Computed values

Calculations on WS2:Nb ([Nb] = 10^20.4 cm⁻³, growth temperature 950 °C, anion share 0.65) with VASP (PBEsol) yield a log10 of the free hole concentration p in cm⁻³ of 20.40, an acceptor transition level relative to the VBM of 0.110 eV and a chemical-potential supersaturation of -0.237 eV. Calculations on Ra2Sc2O5 (#139) (no spin) with DFT (r2SCAN) yield a formation energy from the elements of -3.30 eV per atom. Calculations on MgPt7 (#225) with DFT-PBE yield an atomic volume of 15.6 Å^3/atom. Calculations on AcAlN2 (#14) with DFT (r2SCAN) yield a formation energy from the elements of -1.47 eV per atom.